We ran r2SCAN meta-GGA on Heusler Co2HfSn in Fm-3m and found that its density is 11.45 g/cm3, its E<sub>hull</sub> (compound itself excluded from the hull) is -59 meV atom⁻¹, its cohesion energy is 5.16 eV/atom and its Fermi-level density of states is 0.18 per eV per atom. As measured, it has a density of 11.56 g/cm³ (AlCu2Mn type, X-ray density). We ran r2SCAN+rVV10 on Ga1 In1 N2 in Pmc2<sub>1</sub> and found that its total magnetic moment per atom is 0.00 μB per atom. We ran r2SCAN+U on Mg3 Mn1 O4 in R-3m and found that its B<sub>0</sub> is 164 GPa. We ran HSE06 hybrid DFT on Cs2 I1 Rb1 S4 Si1 Sr1 in P2<sub>1</sub>/c and found that its calculated band gap is 4.15 eV.